DFT results

We ran r2SCAN on Sr3GdRhO6 [R-3c] and found that its B/G is 1.84, its vl is 5.57 km/s, its transverse sound velocity is 3.13 km/s, its average acoustic velocity is 3.48 km/s, its Debye temperature (ΘD) is 426 K and its minimal lattice thermal conductivity (k_min) is 1.1 W m⁻¹ K⁻¹. When Rb2Sb4O11 [C2/m] is calculated with r2SCAN, the B/G is 1.94, the vl is 5.21 km/s, the transverse sound velocity is 2.88 km/s, the average acoustic velocity is 3.21 km/s, the Debye temperature (ΘD) is 381 K and the minimal lattice thermal conductivity (k_min) is 0.97 W m⁻¹ K⁻¹.